{"formula": "amorphous SiO₂ slab bearing 4.1 OH per square nanometer of surface", "case": "band of the symmetric N-C stretch of CH3 bonded to N (one mode per cell) at the reacting site before the step O-H* + (O)2Hf(C5H5)(NMe2)* → (O)3Hf(C5H5)* + HNMe2 (earlier: HfCp(NMe2)3 binds at O-H and loses NMe2 as HNMe2, then the grafted group loses NMe2 as HNMe2 to another O-H), 1.5 nm² surface cell", "xc": "rev-vdW-DF2", "remark": "such values missed their lab check in r2SCAN+rVV10; one small patch, and a learned potential made the glass", "wave number (harmonic) [cm⁻¹]": 941}